Calculated properties

* W6Ir5Pt (Pmm2), 2.5 GPa: DFT (r2SCAN) maximum distance from Ir to its first-shell neighbors 2.811 angstrom, ΔV/V -0.699 %